With PBE, we obtain for Ga2Al2P3As [Amm2] a lowest Γ-point phonon frequency excluding acoustic modes (imaginary reported as negative) of 78.54 1/cm, a relative permittivity ε_r (electronic contribution, averaged over directions) of 9.870 and a directionally averaged long-wavelength refractive index of 3.142.